Calculated properties

formula, space group, theory, result
Ba4MgAg3 intermetallic, "Pmm2, orthorhombic", r2SCAN, DOS at EF 0.75 per eV per atom
yttrium silver titanium oxide YAg3Ti4O12, "Im-3, cubic", r2SCAN, small-sphere absorption in water over the 400–700 nm range 9.2 μm²/μm³; small-sphere absorption in water over the 700–1350 nm range 1.4 μm²/μm³
Hf3Rh2CuZn3, P-62m, r2SCAN, total DOS at the Fermi energy calculated with SOC 0.50 per eV per atom; cohesive energy Ec including the spin-orbit interaction 4.67 eV/atom
IrAu8 intermetallic, "I4/mmm, tetragonal", r2SCAN, intensity reflection coefficient at 450 nm 57 %; intensity reflection coefficient at 550 nm 62 %; intensity reflection coefficient at 633 nm 69 %; intensity reflection coefficient at 650 nm 71 %
C12H8Cl2N2O5, "Cc, monoclinic", r²SCAN+rVV10, average Bader volume per C atom 8.4 Å³; average Bader volume per H atom 3.7 Å³; average Bader volume per O atom 16.3 Å³; average Bader volume per N atom 14.7 Å³; average Bader volume per Cl atom 27.3 Å³
silver selenide AgSe2, "C2/m, monoclinic", r²SCAN+rVV10, average interband ε₂ between 800 and 2500 nm 15
Mg2Pd3Zn2 intermetallic, "Cmmm, orthorhombic", r2SCAN, interband part of Im ε(ω) at a photon energy of 0.5 eV 74; interband part of Im ε(ω) at a photon energy of 0.75 eV 45; interband part of Im ε(ω) at a photon energy of 1 eV 24; interband part of Im ε(ω) at a photon energy of 1.25 eV 16; interband part of Im ε(ω) at a photon energy of 1.5 eV 13; interband part of Im ε(ω) at a photon energy of 2 eV 9.9
Ca8Pd2Sn, C2/m, r2SCAN, total DOS at the Fermi energy calculated with SOC 0.49 per eV per atom
Ir5Mn2SiB2, "P4/mbm, tetragonal", r2SCAN, ΔEf -0.5 eV/atom
SbNS2F6, "C2/m, monoclinic", r²SCAN+rVV10, electron mass in a direction 7° away from the perpendicular to the b–c plane 1.7 m₀; electron effective mass me* along the b direction 3.7 m₀; electron m* at 7° relative to the c axis 27 m₀
rubidium potassium copper phosphide RbK3Cu2P2, "Pm, monoclinic", HSE06, calculated Eg (direct) 1.91 eV; calculated band gap including spin-orbit coupling 1.85 eV
rubidium mercury indium telluride RbHg2InTe4, "I222, orthorhombic", r²SCAN+rVV10, electron mass parallel to the a-axis 0.16 m₀; electron effective mass me* along the b direction 0.31 m₀; electron effective mass along c 0.51 m₀
V5W2Mo4 intermetallic, "C2/m, monoclinic", r2SCAN, bare conduction-electron plasma energy Ep 6.13 eV; smallest principal Drude plasma energy ħω_p 5.59 eV; lowest volume plasmon energy Ep 11.40 eV; −ε′/ε″ (633 nm) 0.06; αs (opaque sample) 34 %; visible transmittance T_vis at a film thickness of 10 nm 16 %
TiVAl6 intermetallic, "P4/mmm, tetragonal", r2SCAN, intensity reflection coefficient at 450 nm 47 %; intensity reflection coefficient at 550 nm 54 %; intensity reflection coefficient at 633 nm 52 %; intensity reflection coefficient at 650 nm 52 %
ytterbium manganese oxide YbMnO4, "I41/amd, tetragonal", r²SCAN+U, calculated band gap Eg 0.0 eV
C15H13Cl3N3NdO, P-1, r²SCAN+rVV10, ΔEf -0.4 eV/atom